Computed values

calcium–thallium neutral-atom pair in isolation, lowest electronic state found, relative to the separated-atom limit
functional: scalar-relativistic Hartree-Fock
remark: not checked against measurements; lacks spin-orbit coupling, which matters here
interaction energy at a separation of 1.6 Å: 22.11 eV
interaction energy at a separation of 1.8 Å: 11.61 eV
interaction energy at a separation of 2 Å: 6.109 eV
interaction energy at a separation of 2.2 Å: 3.162 eV
interaction energy at a separation of 2.4 Å: 1.600 eV
interaction energy at a separation of 2.6 Å: 0.820 eV

hydrogen–iridium neutral-atom pair in isolation, lowest electronic state found, relative to the separated-atom limit
functional: scalar-relativistic MP2
remark: not checked against measurements; lacks spin-orbit coupling, which matters here
interaction energy at a separation of 0.45 Å: 179.3 eV
interaction energy at a separation of 0.5 Å: 130.4 eV
interaction energy at a separation of 0.6 Å: 70.66 eV
interaction energy at a separation of 0.7 Å: 38.88 eV
interaction energy at a separation of 0.8 Å: 21.06 eV
interaction energy at a separation of 0.9 Å: 10.66 eV

an isolated pair of neutral Rb and Ru atoms, lowest electronic state found, relative to the separate atoms
functional: scalar-relativistic LDA
remark: not checked against measurements
interaction energy at a separation of 0.3 Å: 9901.1 eV
interaction energy at a separation of 0.35 Å: 6658.2 eV
interaction energy at a separation of 0.4 Å: 4719.6 eV
interaction energy at a separation of 0.45 Å: 3352.4 eV
interaction energy at a separation of 0.5 Å: 2391.8 eV
interaction energy at a separation of 0.6 Å: 1319.3 eV

lithium–krypton neutral-atom pair in isolation, lowest electronic state found, relative to the separated-atom limit
functional: scalar-relativistic CCSD(T)
remark: not checked against measurements
interaction energy at a separation of 0.8 Å: 69.62 eV
interaction energy at a separation of 0.9 Å: 48.52 eV
interaction energy at a separation of 1 Å: 34.28 eV
interaction energy at a separation of 1.1 Å: 24.16 eV
interaction energy at a separation of 1.2 Å: 16.88 eV
interaction energy at a separation of 1.3 Å: 11.70 eV

phosphorus–manganese neutral-atom pair in isolation, lowest electronic state found, relative to the separated-atom limit
functional: scalar-relativistic LDA
remark: not checked against measurements
interaction energy at a separation of 1.1 Å: 34.52 eV
interaction energy at a separation of 1.2 Å: 21.16 eV
interaction energy at a separation of 1.3 Å: 12.19 eV
interaction energy at a separation of 1.4 Å: 6.068 eV
interaction energy at a separation of 1.5 Å: 2.130 eV
interaction energy at a separation of 1.6 Å: -0.329 eV

an isolated pair of neutral O and Ge atoms, lowest electronic state found, relative to the separate atoms
functional: scalar-relativistic PBE0
remark: not checked against measurements
interaction energy at a separation of 0.45 Å: 700.2 eV
interaction energy at a separation of 0.5 Å: 508.9 eV
interaction energy at a separation of 0.6 Å: 285.0 eV
interaction energy at a separation of 0.7 Å: 169.5 eV
interaction energy at a separation of 0.8 Å: 102.7 eV
interaction energy at a separation of 0.9 Å: 58.83 eV

platinum–mercury neutral-atom pair in isolation, lowest electronic state found, relative to the separated-atom limit
functional: scalar-relativistic PBE0
remark: not checked against measurements; lacks spin-orbit coupling, which matters here
interaction energy at a separation of 1.2 Å: 150.3 eV
interaction energy at a separation of 1.3 Å: 97.78 eV
interaction energy at a separation of 1.4 Å: 63.31 eV
interaction energy at a separation of 1.5 Å: 40.77 eV
interaction energy at a separation of 1.6 Å: 25.95 eV
interaction energy at a separation of 1.8 Å: 9.742 eV

magnesium–hafnium neutral-atom pair in isolation, lowest electronic state found, relative to the separated-atom limit
functional: scalar-relativistic r²SCAN
remark: not checked against measurements
interaction energy at a separation of 0.6 Å: 681.3 eV
interaction energy at a separation of 0.7 Å: 393.6 eV
interaction energy at a separation of 0.8 Å: 243.4 eV